First-principles data

Task: estimate the r²SCAN with HSE06 band edges result for As on Al's site in Al7BN8 in Cm (an ordered alloy, on the 4b site with 4 N neighbours at a mean 1.90 Å).
Answer: zero-phonon energy for hole capture at a centre of charge 0 2.87 eV, relaxation energy E_rel (hole capture, initial charge 0) 0.97 eV, mean energy of the phonons coupled to hole capture by a centre of charge 0 76 meV, lower limit on the Huang–Rhys factor for hole capture by a center of charge 0 12.8, classical barrier height E_b for nonradiative h⁺ capture at q = 0 0.94 eV and spectral width of the emission at T = 300 K (h⁺ capture, initial q = 0) 0.67 eV